Compound, Case, Method, Remark, Result
a-InGaZnO4 at a low density of 5.53 g/cm³, "O atom (neighbours Ga at 1.81 Å (which has 4 O), Zn at 1.88 Å (4 O), Zn at 1.95 Å (4 O)), defect-free, melt-quenched sample 6, broadened by 1 eV, energy scale aligned to the experimental peak of ZnO", r2SCAN with a full core hole, not checked against measurements; a learned potential made the glass, maximum cross section σ_max of the sole O K-edge absorption peak 1.15 Mb
amorphous In-Ga-Zn oxide (In:Ga:Zn = 5:1:6), "O atom (of a hydroxyl; neighbours In at 2.18 Å (which has 5 O), In at 2.22 Å (6 O), In at 2.55 Å (6 O); H at 0.971 Å; 0.97 Å from the defect) at interstitial H (charge +1; as a hydroxyl; nearest metals In at 2.6 Å, In at 2.7 Å, In at 2.7 Å, Zn at 2.9 Å and Ga at 2.9 Å), 1 eV broadening, energy scale calibrated to ZnO's measured peak", LAK with a full core hole on r2SCAN geometries, not checked against measurements; a learned potential made the glass; includes a lasting rearrangement of the glass, "O K-edge absorption cross section at the 1st of 3 peaks 1.49 Mb; O K-edge XAS peak cross-section (peak 2 of 3) 0.71 Mb; O K-edge XAS peak height (absolute cross section, 3rd of 3 peaks) 0.73 Mb"
amorphous form of In2O3, "O atom (neighbours In at 2.03 Å (which has 4 O), In at 2.13 Å (6 O), In at 2.15 Å (5 O)), defect-free, melt-quenched sample 7, broadened by 1 eV, energy scale aligned to the experimental peak of ZnO", r2SCAN with a full core hole, not checked against measurements; a learned potential made the glass, "O K-edge absorption cross section at the 1st of 3 peaks 0.99 Mb; O K-edge XAS peak cross-section (peak 2 of 3) 0.69 Mb; O K-edge XAS peak height (absolute cross section, 3rd of 3 peaks) 0.38 Mb"
a-GaZnO (Ga:Zn = 1:2), "O atom (neighbours Ga at 1.97 Å (which has 5 O), Zn at 1.97 Å (4 O), Zn at 1.99 Å (4 O), Zn at 2.08 Å (5 O)), defect-free, melt-quenched sample 3, broadened by 1 eV, energy scale aligned to the experimental peak of ZnO", LAK with a full core hole on r2SCAN geometries, not checked against measurements; a learned potential made the glass, O K-edge absorption cross section at the 1st of 2 peaks 1.33 Mb; O K-edge XAS peak cross-section (peak 2 of 2) 0.42 Mb
a-InGaO (In:Ga = 1:1), "O atom (of a hydroxyl; neighbours Ga at 1.88 Å (which has 4 O), In at 2.12 Å (6 O); H at 0.994 Å; 0.99 Å from the defect) at interstitial H (charge +1; as a hydroxyl; nearest metals Ga at 2.5 Å, In at 2.7 Å, In at 2.7 Å, Ga at 2.8 Å and In at 3.1 Å), smeared by 1 eV, energy axis anchored to the peak position measured for ZnO", LAK with a full core hole on r2SCAN geometries, not checked against measurements; a learned potential made the glass, O K-edge absorption cross section at the 1st of 2 peaks 0.93 Mb; O K-edge XAS peak cross-section (peak 2 of 2) 1.42 Mb
a-GaZnO (Ga:Zn = 1:5), "O atom (neighbours Zn at 1.96 Å (which has 4 O), Zn at 1.97 Å (3 O), Zn at 2.05 Å (4 O), Zn at 2.09 Å (4 O); 2.95 Å from the defect) at an O vacancy (charge 0; the missing O was bonded to 2 Ga and 1 Zn; nearest metals Ga at 1.6 Å, Ga at 1.8 Å, Zn at 2.5 Å, Zn at 3.0 Å and Zn at 3.4 Å), smeared by 1 eV, energy axis anchored to the peak position measured for ZnO", r2SCAN with half a core hole, not checked against measurements; a learned potential made the glass, O K-edge absorption cross section at the 1st of 2 peaks 1.18 Mb; O K-edge XAS peak cross-section (peak 2 of 2) 0.65 Mb
amorphous In-Ga oxide (In:Ga = 1:5), "O atom (neighbours Ga at 1.86 Å (which has 4 O), Ga at 1.88 Å (4 O), Ga at 1.96 Å (3 O); 2.9 Å from the defect) at an O vacancy (charge 0; the missing O was bonded to 3 Ga; nearest metals Ga at 1.4 Å, Ga at 1.5 Å, Ga at 2.3 Å, Ga at 2.7 Å and Ga at 3.4 Å), 1 eV broadening, energy scale calibrated to ZnO's measured peak", LAK with a full core hole on r2SCAN geometries, not checked against measurements; a learned potential made the glass; includes a lasting rearrangement of the glass, "O K-edge absorption cross section at the 1st of 3 peaks 1.38 Mb; O K-edge XAS peak cross-section (peak 2 of 3) 0.39 Mb; O K-edge XAS peak height (absolute cross section, 3rd of 3 peaks) 0.38 Mb"
amorphous In-Ga oxide (In:Ga = 2:1), "O atom (neighbours In at 2.08 Å (which has 5 O), In at 2.10 Å (6 O), In at 2.24 Å (6 O); 2.49 Å from the defect) at an O vacancy (charge 0; the missing O was bonded to 4 In; nearest metals In at 1.9 Å, In at 2.1 Å, In at 2.2 Å, In at 2.6 Å and In at 3.6 Å), 1 eV broadening, energy scale calibrated to ZnO's measured peak", r2SCAN with a full core hole, not checked against measurements; a learned potential made the glass; it may ionize in a larger cell, "O K-edge absorption cross section at the 1st of 3 peaks 1.21 Mb; O K-edge XAS peak cross-section (peak 2 of 3) 0.60 Mb; O K-edge XAS peak height (absolute cross section, 3rd of 3 peaks) 0.59 Mb"
amorphous oxide with a metal composition of In:Ga:Zn = 2:1:3, "O atom (neighbours Zn at 1.98 Å (which has 4 O), Zn at 1.98 Å (4 O), Zn at 2.09 Å (4 O), In at 2.10 Å (5 O); 2.54 Å from the defect) at an O vacancy (charge +2; the missing O was bonded to 1 In, 1 Ga and 2 Zn; nearest metals Zn at 2.1 Å, Zn at 2.3 Å, In at 2.4 Å, Ga at 2.4 Å and Zn at 3.3 Å), smeared by 1 eV, energy axis anchored to the peak position measured for ZnO", r2SCAN with half a core hole, not checked against measurements; a learned potential made the glass, "O K-edge absorption cross section at the 1st of 3 peaks 1.18 Mb; O K-edge XAS peak cross-section (peak 2 of 3) 0.95 Mb; O K-edge XAS peak height (absolute cross section, 3rd of 3 peaks) 0.62 Mb"
amorphous oxide with a metal composition of In:Ga:Zn = 5:1:3, "O atom (neighbours Ga at 1.84 Å (which has 4 O), Zn at 1.94 Å (4 O), Zn at 2.20 Å (5 O), Zn at 2.40 Å (5 O); 3.26 Å from the defect) at an O vacancy (charge +2; the missing O was bonded to 2 In and 2 Zn; nearest metals Zn at 2.4 Å, In at 2.6 Å, Zn at 2.6 Å, In at 2.7 Å and In at 3.3 Å), smeared by 1 eV, energy axis anchored to the peak position measured for ZnO", r2SCAN with a full core hole, not checked against measurements; a learned potential made the glass; includes a lasting rearrangement of the glass, O K-edge absorption cross section at the 1st of 2 peaks 0.99 Mb; O K-edge XAS peak cross-section (peak 2 of 2) 0.84 Mb
a-InZnO (In:Zn = 5:1), "O atom (neighbours In at 2.10 Å (which has 5 O), In at 2.12 Å (5 O), In at 2.30 Å (6 O), In at 2.31 Å (5 O); 2.43 Å from the defect) at an O vacancy (charge 0; the missing O was bonded to 4 In; nearest metals In at 1.9 Å, In at 2.3 Å, In at 2.5 Å, In at 2.7 Å and Zn at 3.1 Å), smeared by 1 eV, energy axis anchored to the peak position measured for ZnO", r2SCAN with a full core hole, not checked against measurements; a learned potential made the glass; it may ionize in a larger cell, "O K-edge absorption cross section at the 1st of 3 peaks 1.04 Mb; O K-edge XAS peak cross-section (peak 2 of 3) 0.80 Mb; O K-edge XAS peak height (absolute cross section, 3rd of 3 peaks) 0.64 Mb"
amorphous In-Zn oxide (In:Zn = 1:2), "O atom (neighbours Zn at 1.93 Å (which has 4 O), Zn at 1.97 Å (4 O), Zn at 1.97 Å (4 O), In at 2.20 Å (5 O); 2.74 Å from the defect) at an O vacancy (charge 0; the missing O was bonded to 2 In and 2 Zn; nearest metals Zn at 1.7 Å, In at 2.1 Å, In at 2.1 Å, Zn at 2.7 Å and Zn at 3.3 Å), 1 eV broadening, energy scale calibrated to ZnO's measured peak", r2SCAN with a full core hole, not checked against measurements; a learned potential made the glass; it may ionize in a larger cell, "O K-edge absorption cross section at the 1st of 4 peaks 0.85 Mb; O K-edge XAS peak cross-section (peak 2 of 4) 0.85 Mb; O K-edge XAS peak height (absolute cross section, 3rd of 4 peaks) 0.39 Mb; σ_abs at the 4th of 4 O K-edge maxima 0.40 Mb"
amorphous In-Ga-Zn oxide (In:Ga:Zn = 1:2:1), "O atom (neighbours Ga at 1.88 Å (which has 4 O), Zn at 2.00 Å (4 O), Zn at 2.06 Å (4 O), In at 2.37 Å (7 O)), defect-free, quenched sample 5, 1 eV broadening, energy scale calibrated to ZnO's measured peak", r2SCAN with half a core hole, not checked against measurements; a learned potential made the glass, O K-edge absorption cross section at the 1st of 2 peaks 1.56 Mb; O K-edge XAS peak cross-section (peak 2 of 2) 0.48 Mb
amorphous In-Ga-Zn oxide (In:Ga:Zn = 1:1:2), "O atom (neighbours Ga at 1.84 Å (which has 4 O), Ga at 1.85 Å (4 O), Zn at 2.01 Å (4 O)), defect-free, quenched sample 7, 1 eV broadening, energy scale calibrated to ZnO's measured peak", r2SCAN with half a core hole, not checked against measurements; a learned potential made the glass, "O K-edge absorption cross section at the 1st of 4 peaks 1.05 Mb; O K-edge XAS peak cross-section (peak 2 of 4) 1.32 Mb; O K-edge XAS peak height (absolute cross section, 3rd of 4 peaks) 0.50 Mb; σ_abs at the 4th of 4 O K-edge maxima 0.52 Mb"
a-InZnO (In:Zn = 2:1), "O atom (neighbours In at 2.10 Å (which has 4 O), In at 2.11 Å (5 O), In at 2.17 Å (5 O); 1.89 Å from the defect) at an O vacancy (charge +2; the missing O was bonded to 2 In and 1 Zn; nearest metals In at 2.4 Å, Zn at 2.6 Å, In at 2.8 Å, In at 3.0 Å and In at 3.1 Å), smeared by 1 eV, energy axis anchored to the peak position measured for ZnO", LAK with a full core hole on r2SCAN geometries, not checked against measurements; a learned potential made the glass, "O K-edge absorption cross section at the 1st of 3 peaks 1.23 Mb; O K-edge XAS peak cross-section (peak 2 of 3) 0.60 Mb; O K-edge XAS peak height (absolute cross section, 3rd of 3 peaks) 0.51 Mb"
amorphous oxide with a metal composition of In:Ga:Zn = 3:1:1, "O atom (neighbours In at 2.00 Å (which has 5 O), In at 2.02 Å (5 O), In at 2.07 Å (6 O)), defect-free, melt-quenched sample 7, broadened by 1 eV, energy scale aligned to the experimental peak of ZnO", r2SCAN with half a core hole, not checked against measurements; a learned potential made the glass, O K-edge absorption cross section at the 1st of 2 peaks 0.90 Mb; O K-edge XAS peak cross-section (peak 2 of 2) 1.00 Mb
amorphous oxide with a metal composition of In:Ga:Zn = 1:3:6, "O atom (neighbours Zn at 2.04 Å (which has 4 O), Ga at 2.07 Å (5 O), In at 2.17 Å (5 O), In at 2.24 Å (6 O)), defect-free, melt-quenched sample 6, broadened by 1 eV, energy scale aligned to the experimental peak of ZnO", r2SCAN with half a core hole, not checked against measurements; a learned potential made the glass, O K-edge absorption cross section at the 1st of 2 peaks 1.31 Mb; O K-edge XAS peak cross-section (peak 2 of 2) 0.50 Mb
amorphous oxide with a metal composition of In:Ga:Zn = 2:2:1, "O atom (neighbours Zn at 2.06 Å (which has 4 O), In at 2.13 Å (5 O), In at 2.13 Å (5 O), In at 2.19 Å (6 O)), defect-free, melt-quenched sample 5, broadened by 1 eV, energy scale aligned to the experimental peak of ZnO", r2SCAN with a full core hole, not checked against measurements; a learned potential made the glass, O K-edge absorption cross section at the 1st of 2 peaks 1.17 Mb; O K-edge XAS peak cross-section (peak 2 of 2) 0.85 Mb
a-InGaO (In:Ga = 3:1), "O atom (neighbours Ga at 1.81 Å (which has 4 O), In at 2.09 Å (5 O), In at 2.13 Å (6 O)), defect-free, melt-quenched sample 5, broadened by 1 eV, energy scale aligned to the experimental peak of ZnO", r2SCAN with half a core hole, not checked against measurements; a learned potential made the glass, O K-edge absorption cross section at the 1st of 2 peaks 0.87 Mb; O K-edge XAS peak cross-section (peak 2 of 2) 1.25 Mb
a-GaZnO (Ga:Zn = 5:1), "O atom (neighbours Ga at 1.80 Å (which has 4 O), Ga at 1.82 Å (5 O), Zn at 2.09 Å (5 O); 3.04 Å from the defect) at an O vacancy (charge +2; the missing O was bonded to 3 Ga; nearest metals Ga at 2.6 Å, Ga at 2.7 Å, Ga at 2.8 Å, Ga at 3.0 Å and Ga at 3.4 Å), smeared by 1 eV, energy axis anchored to the peak position measured for ZnO", r2SCAN with half a core hole, not checked against measurements; a learned potential made the glass, O K-edge absorption cross section at the 1st of 2 peaks 1.02 Mb; O K-edge XAS peak cross-section (peak 2 of 2) 0.98 Mb
amorphous oxide with a metal composition of In:Ga:Zn = 3:2:1, "O atom (of a hydroxyl; neighbours Zn at 2.03 Å (which has 4 O), In at 2.23 Å (5 O), In at 2.24 Å (6 O); H at 0.969 Å; 0.97 Å from the defect) at interstitial H (charge +1; as a hydroxyl; nearest metals Zn at 2.3 Å, In at 2.4 Å, In at 2.6 Å, In at 2.7 Å and In at 3.5 Å), smeared by 1 eV, energy axis anchored to the peak position measured for ZnO", LAK with a full core hole on r2SCAN geometries, not checked against measurements; a learned potential made the glass, "O K-edge absorption cross section at the 1st of 3 peaks 1.05 Mb; O K-edge XAS peak cross-section (peak 2 of 3) 1.10 Mb; O K-edge XAS peak height (absolute cross section, 3rd of 3 peaks) 0.70 Mb"
a-InGaO (In:Ga = 1:2), "O atom (of a hydroxyl; neighbours Ga at 1.97 Å (which has 5 O), Ga at 1.99 Å (6 O); H at 0.970 Å; 0.97 Å from the defect) at interstitial H (charge +1; as a hydroxyl; nearest metals Ga at 2.5 Å, Ga at 2.5 Å, Ga at 2.7 Å, Ga at 3.3 Å and Ga at 3.5 Å), smeared by 1 eV, energy axis anchored to the peak position measured for ZnO", LAK with a full core hole on r2SCAN geometries, not checked against measurements; a learned potential made the glass, O K-edge absorption cross section at the 1st of 2 peaks 1.74 Mb; O K-edge XAS peak cross-section (peak 2 of 2) 0.86 Mb
a-InZnO (In:Zn = 1:5), "O atom (neighbours Zn at 1.95 Å (which has 4 O), Zn at 1.96 Å (4 O), Zn at 1.96 Å (4 O), Zn at 1.99 Å (4 O)), sample from quench run 1, no defects, structurally rearranged to lower energy, line broadening of 1 eV, absolute energy scale set by the measured peak of ZnO", LAK with a full core hole on r2SCAN geometries, not checked against measurements; a learned potential made the glass, O K-edge absorption cross section at the 1st of 2 peaks 1.10 Mb; O K-edge XAS peak cross-section (peak 2 of 2) 0.42 Mb
amorphous Ga-Zn oxide (Ga:Zn = 2:1), "O atom (neighbours Ga at 1.86 Å (which has 4 O), Ga at 1.89 Å (4 O), Ga at 1.90 Å (4 O)), defect-free, quenched sample 8, 1 eV broadening, energy scale calibrated to ZnO's measured peak", r2SCAN with half a core hole, not checked against measurements; a learned potential made the glass, "O K-edge absorption cross section at the 1st of 3 peaks 0.79 Mb; O K-edge XAS peak cross-section (peak 2 of 3) 1.78 Mb; O K-edge XAS peak height (absolute cross section, 3rd of 3 peaks) 0.49 Mb"
amorphous In-Ga-Zn oxide (In:Ga:Zn = 2:3:1), "O atom (neighbours Zn at 1.88 Å (which has 4 O), In at 2.07 Å (5 O), In at 2.09 Å (6 O)), defect-free, quenched sample 4, 1 eV broadening, energy scale calibrated to ZnO's measured peak", LAK with a full core hole on r2SCAN geometries, not checked against measurements; a learned potential made the glass, "O K-edge absorption cross section at the 1st of 4 peaks 1.03 Mb; O K-edge XAS peak cross-section (peak 2 of 4) 0.58 Mb; O K-edge XAS peak height (absolute cross section, 3rd of 4 peaks) 0.58 Mb; σ_abs at the 4th of 4 O K-edge maxima 0.46 Mb"
amorphous form of Ga2O3, "O atom (neighbours Ga at 1.84 Å (which has 4 O), Ga at 1.85 Å (4 O), Ga at 2.11 Å (6 O); 3.77 Å from the defect) at an O vacancy (charge +2; the missing O was bonded to 3 Ga; nearest metals Ga at 1.6 Å, Ga at 2.5 Å, Ga at 2.7 Å, Ga at 3.2 Å and Ga at 3.3 Å), smeared by 1 eV, energy axis anchored to the peak position measured for ZnO", LAK with a full core hole on r2SCAN geometries, not checked against measurements; a learned potential made the glass, "O K-edge absorption cross section at the 1st of 4 peaks 0.85 Mb; O K-edge XAS peak cross-section (peak 2 of 4) 1.14 Mb; O K-edge XAS peak height (absolute cross section, 3rd of 4 peaks) 0.74 Mb; σ_abs at the 4th of 4 O K-edge maxima 0.44 Mb"
amorphous In-Ga-Zn oxide (In:Ga:Zn = 2:1:1), "O atom (neighbours Ga at 1.88 Å (which has 5 O), Zn at 2.08 Å (4 O), Zn at 2.10 Å (5 O), In at 2.15 Å (5 O)), defect-free, quenched sample 7, 1 eV broadening, energy scale calibrated to ZnO's measured peak", r2SCAN with half a core hole, not checked against measurements; a learned potential made the glass, "O K-edge absorption cross section at the 1st of 3 peaks 1.04 Mb; O K-edge XAS peak cross-section (peak 2 of 3) 0.94 Mb; O K-edge XAS peak height (absolute cross section, 3rd of 3 peaks) 0.66 Mb"
a-GaZnO (Ga:Zn = 1:1), "O atom (neighbours Ga at 1.84 Å (which has 4 O), Ga at 1.84 Å (4 O), Zn at 2.01 Å (4 O)), defect-free, melt-quenched sample 8, broadened by 1 eV, energy scale aligned to the experimental peak of ZnO", LAK with a full core hole on r2SCAN geometries, not checked against measurements; a learned potential made the glass, "O K-edge absorption cross section at the 1st of 3 peaks 1.00 Mb; O K-edge XAS peak cross-section (peak 2 of 3) 1.18 Mb; O K-edge XAS peak height (absolute cross section, 3rd of 3 peaks) 0.35 Mb"
amorphous oxide with a metal composition of In:Ga:Zn = 10:1:1, "O atom (neighbours Zn at 2.06 Å (which has 5 O), In at 2.10 Å (5 O), In at 2.17 Å (6 O), In at 2.19 Å (6 O)), defect-free, melt-quenched sample 5, broadened by 1 eV, energy scale aligned to the experimental peak of ZnO", r2SCAN with a full core hole, not checked against measurements; a learned potential made the glass, "O K-edge absorption cross section at the 1st of 3 peaks 1.01 Mb; O K-edge XAS peak cross-section (peak 2 of 3) 0.63 Mb; O K-edge XAS peak height (absolute cross section, 3rd of 3 peaks) 0.64 Mb"